DFT results

According to r²SCAN, spinel Rh2MgO4 (non-spin-polarized) has a calculated smallest direct gap of 1.59 eV.